First-principles data

1. Ag4HgGe2S7 [Cc], Mn substituting for Ag (site 2 of 4), 1 in 8: r2SCAN+rVV10 (remark: doubtful: the moment doesn't fit the electron count, so bands are partly filled on this k-mesh) net spin moment of the cell 4.111 μB, largest spin moment on one atom 4.195 μB
2. Zr3HfS3Se5 [Cm], point defect Bi_Zr (next to 2 S and 4 Se), 1 of 6 replaced: rev-vdW-DF2 (remark: doubtful) net spin moment of the cell 0.194 μB, largest spin moment on one atom 0.022 μB
3. ordered Mg0.75Zn0.25O [Cm], point defect Au_Mg (site 1 of 3), 1 of 12 replaced: PBEsol net spin moment of the cell 1 μB, largest spin moment on one atom 0.342 μB
4. Cs5HBr4 [Fmmm], point defect S_Br (site 2 of 2), 1 of 12 replaced: r2SCAN+D3(BJ) (remark: doubtful: the cell isn't fully relaxed) net spin moment of the cell 1 μB, largest spin moment on one atom 0.789 μB
5. Si8C7Ge [F-43m], neutral C vacancy (site 2 of 2), 64-atom cell: r2SCAN (remark: doubtful) net spin moment of the cell 0.250 μB, largest spin moment on one atom 0.015 μB
6. α-CaB2H8 [Fddd], neutral H vacancy (site 1 of 2), 44-atom cell: PBEsol+SOC net spin moment of the cell 1 μB, largest spin moment on one atom 0.308 μB, largest orbital moment on one atom, in size 0.000 μB
7. beta-TaBiO4, point defect C_O (site 2 of 8), doped with 6.25% carbon: TASK net spin moment of the cell 1.995 μB, largest spin moment on one atom 0.810 μB
8. AlIn3P3As [Cm], neutral point defect V_As (site 2 of 2), 32-site supercell: PBEsol+D3(BJ) (remark: doubtful: the moment doesn't fit the electron count, so bands are partly filled on this k-mesh) net spin moment of the cell 0.768 μB, largest spin moment on one atom 0.053 μB
9. Zn2Ni3O8 [C2/m], point defect S_O (next to 3 Ni), doped with 12.5% sulfur: PBEsol (remark: doubtful: the moment doesn't fit the electron count, so bands are partly filled on this k-mesh) net spin moment of the cell 0.839 μB, largest spin moment on one atom 0.425 μB
10. 2H-CuYO2, point defect Sb_Cu, 1 of 8 replaced: r2SCAN (remark: doubtful: the moment doesn't fit the electron count, so bands are partly filled on this k-mesh) net spin moment of the cell 1 μB, largest spin moment on one atom 0.148 μB
11. Al2In4P5As [Cm], neutral point defect V_In (site 2 of 4), 48-site supercell: vdW-DF2 (remark: doubtful: the moment doesn't fit the electron count, so bands are partly filled on this k-mesh) net spin moment of the cell 2.859 μB, largest spin moment on one atom 0.289 μB
12. Ba7F12Cl2 [P-6], point defect Te_Cl (18-fold site), 1 of 4 replaced: r2SCAN+D4 net spin moment of the cell 1 μB, largest spin moment on one atom 0.743 μB
13. NiAs-type MgTe [P63/mmc], Ge substituting for Te, 4.17% Ge: PBEsol net spin moment of the cell 2 μB, largest spin moment on one atom 0.634 μB
14. SiO2 [P2_12_12_1], point defect Zn_Si (site 2 of 2), 1 of 8 replaced: PBEsol net spin moment of the cell 2 μB, largest spin moment on one atom 0.278 μB
15. triclinic NbBiO4, point defect Ru_Nb (site 1 of 2), 1 of 4 replaced: BEEF-vdW net spin moment of the cell 3 μB, largest spin moment on one atom 1.829 μB
16. Mg2SiO4 [Cmc2_1], point defect Co_Mg (4-fold site), 1 of 12 replaced: r2SCAN net spin moment of the cell 3 μB, largest spin moment on one atom 2.606 μB
17. V2BaO6 [C222], point defect Ti_V (site 1 of 2), 1 of 6 replaced: r2SCAN net spin moment of the cell 1 μB, largest spin moment on one atom 0.467 μB
18. CaCr2HfO6 [R3], Sn substituting for Cr (site 1 of 2), 1 in 8: r2SCAN net spin moment of the cell 4 μB, largest spin moment on one atom 2.741 μB
19. Cu2SiS3 [Fdd2], point defect I_S (site 3 of 3), 1 of 12 replaced: WC net spin moment of the cell 0.991 μB, largest spin moment on one atom 0.250 μB
20. CuBC4N4 [P-43m], point defect In_Cu, 1 of 4 replaced: r2SCAN net spin moment of the cell 2 μB
21. CoRhSrO6 [P312], neutral point defect Co_i, 27-site supercell: TM net spin moment of the cell 3.114 μB, largest spin moment on one atom 0.390 μB
22. orthorhombic perovskite NbKO3, point defect C_O (6-fold site), 1 of 18 replaced: BLYP net spin moment of the cell 2 μB
23. FeLa2LiO6 [R-3], point defect Ga_Fe, 1 of 4 replaced: r2SCAN+rVV10 (remark: not the ground state) net spin moment of the cell 7 μB, largest spin moment on one atom 2.470 μB
24. CdS [Cm], As substituting for S (site 4 of 6), 1 in 24: r2SCAN+D4 (remark: doubtful: the moment doesn't fit the electron count, so bands are partly filled on this k-mesh) net spin moment of the cell 0.778 μB, largest spin moment on one atom 0.286 μB
25. MgZrTa2O8 [P2], neutral Mg-on-Ta antisite (site 2 of 2), 24-atom cell: LDA (remark: doubtful: the moment doesn't fit the electron count, so bands are partly filled on this k-mesh) net spin moment of the cell 1.855 μB, largest spin moment on one atom 0.522 μB
26. TiHf2GeO8 [P2/m], neutral point defect F_i, 24-site supercell: WC net spin moment of the cell 1 μB, largest spin moment on one atom 0.311 μB
27. SrPb2O2Cl2 [C2/m], neutral Sr vacancy, 28-atom cell: r2SCAN+rVV10 net spin moment of the cell 2 μB, largest spin moment on one atom 0.274 μB
28. Al3PAs2 [I-4m2], neutral point defect H_i, 30-site supercell: LDA (remark: doubtful) net spin moment of the cell 0.407 μB, largest spin moment on one atom 0.124 μB
29. ScSeCl, neutral point defect V_Se in a sheet, 36-site supercell: r2SCAN (remark: doubtful) net spin moment of the cell 0.500 μB, largest spin moment on one atom 0.062 μB
30. Hg4Cd4S5Te3 [Pm], point defect Sb_Te (site 1 of 3), 1 of 6 replaced: r2SCAN+D3(BJ) (remark: doubtful: the moment doesn't fit the electron count, so bands are partly filled on this k-mesh) net spin moment of the cell 0.667 μB, largest spin moment on one atom 0.170 μB
31. NiFrBr3 [P6_3/mmc], neutral point defect Fr_i, 30-site supercell: PBEsol net spin moment of the cell 11 μB, largest spin moment on one atom 1.363 μB
32. Co5B2P [Fmmm]: r2SCAN+rVV10 net spin moment of the cell 23.34 μB, largest spin moment on one atom 1.332 μB